{"compound": "Nb3VGa2C2", "space_group": "#156", "system": "point defect Ge_Ga (next to 6 Ga, 3 Nb and 3 V), on 1 of 8 sublattice sites", "method": "OFR2", "DOS near E_F (about ±0.4 eV) [states/eV per atom]": 0.476}
{"compound": "Ca3Mg7Ag4", "space_group": "#12", "method": "MS1", "DOS near E_F (about ±0.4 eV) [states/eV per atom]": 0.508}